DFT results

- Sc2In2GaN5 in R3m, at 20 GPa: SCAN effective mass of electrons 0.56 m0
- GaZnRuMn in F-43m, parallel (FM) spin order: DFT (LDA) total magnetic moment per atom 0.77 Bohr magnetons per atom
- Al2Sn2O7 in C2/c: sX-LDA computed smallest valence-to-conduction band gap at the same k-point 3.684 eV
- WTiSiC3 in P3m1: DFT (PBEsol) volume per atom 11.9 Å³ per atom
- chromium monocarbide (CrC) in I41/amd: DFT (PBEsol) N(E) within ~0.2 eV of E_F 0.951 states/eV per atom
- CoHgS2 in R-3m: DFT (r2SCAN) ΔE_f -0.31 eV atom⁻¹
- CsAuF4 in P4/mmm: DFT (PBEsol) ΔE_f -1.60 eV atom⁻¹
- C2H3P in Cmc21: rVV10 computed smallest valence-to-conduction band gap at the same k-point 3.051 eV
- Cu6PtNi in P4/mmm: DFT (r2SCAN) lattice parameter a 5.142 Å, c lattice constant 3.599 Å, volumetric mass density 11.09 g/cm^3, average nearest-neighbour interatomic distance 2.519 Å
- KBrCl6 in C2/m: hybrid DFT (HSE06) computed bandgap 3.14 eV
- ordered Sr0.75Ca0.25S in P4/mmm: DFT (PBEsol) Debye temperature derived from elastic moduli 357.9 K
- C6H2B2Cl2Se4 in P-1: rVV10 ΔE_f -0.12 eV atom⁻¹
- Pb3Ir4FeLa2 in P-4m2: PBEsol+SOC total magnetic moment per atom 0.29 Bohr magnetons per atom
- AlNi4U in F-43m, ε_biax = +3% in the (001) plane, all other strains zero: DFT (r2SCAN) N(E) within ~0.2 eV of E_F 1.362 states/eV per atom, strain energy 27.90 meV per atom, half-trace of the in-plane stress tensor (compression negative) 10.39 GPa
- Cr2WTaC4 in C2/m: PET-OMat-S (machine-learned potential) volume per atom 9.9 Å³ per atom
- Ag3Te6BrCl2 in P1: hybrid DFT (HSE06) ΔE_f -0.17 eV atom⁻¹
- GaAlSTeSe in P1, -0.5% biaxial strain in the (100) plane: rSCAN volume per atom 26.5 Å³ per atom
- Au4CoY5 in P4/mmm: DFT (r2SCAN) volumetric mass density 9.567 g/cm^3, average nearest-neighbour interatomic distance 3.062 Å, lattice parameter a 3.544 Å, c lattice constant 17.84 Å, mean radius of the first coordination shell around the gold site 3.219 Å
- AlCu5Pt in R3m: PET-OMAD-S (machine-learned potential) volume per atom 12.5 Å³ per atom
- GaBi3S3Te3 in Pm: evGW0@r2SCAN computed bandgap 1.14 eV
- SnHgAs2 in Cm: DFT (PBEsol) (remark: doubtful: it relaxed to a cell whose proportions differ from the given one's by over 8%) ΔE_f 0.04 eV atom⁻¹
- Ga4Hg3PdBa2 in P-4m2: hybrid DFT (HSE06) volume per atom 24.6 Å³ per atom
- Ba3HfTi2O9 in Amm2, -0.75% biaxial strain in the (010) plane: PET-OMat-S (machine-learned potential) volume per atom 13.9 Å³ per atom
- SrBa2O3 in C2/m, ordered C2/m structure: SevenNet-0 (machine-learned potential) configurational energy (Immm ordering taken as zero) -1.043 meV per atom